First-principles data

Compound; Space group; System; Theory; Mean binding energy of copper atoms in the host's interstices [eV]; Volumetric swelling on copper uptake [%]
HfTa2C2; R-3m; element: Cu; r²SCAN; -1.14; 20.3